Computed values

trigonal InAl5PAs5 (P3m1, #156), cadmium replacing indium, 1/4 substitution
functional: MACE-MPA-0 (machine-learned potential)
substitutional energy: 0.42 eV

SrBi2O4 (R-3m), Ge substituting for Bi, 1 in 8
functional: rVV10
substitutional energy: -0.83 eV

cubic VAl12 (Im-3, #204), gallium replacing aluminum, 1/24 substitution
functional: r2SCAN+SOC
remark: doubtful: it includes the strain energy of another functional's geometry
substitutional energy: 0.04 eV

Zr4N3 (P-1), Mo substituting for Zr (5-fold site), 1 in 16
functional: r2SCAN
substitutional energy: 3.11 eV

MgAl2O4 (Cmcm), Na substituting for Al, 1 in 12
functional: HSE06
remark: doubtful: it includes the strain energy of another functional's geometry
substitutional energy: 9.21 eV

tetragonal Nb2MnSi2 (P4/mbm, #127), antimony replacing silicon, 1/12 substitution
functional: HSE06
remark: not the ground state; doubtful: it includes the strain energy of another functional's geometry
substitutional energy: 2.29 eV

trigonal InGa3TeSe3 (P3m1, #156), bismuth replacing tellurium, 1/4 substitution
functional: r2SCAN+D3(BJ)
substitutional energy: 1.51 eV

SrMg5 (P6/mmm), Ba substituting for Sr, 1 in 12
functional: MACE-MPA-0 (machine-learned potential)
substitutional energy: -0.07 eV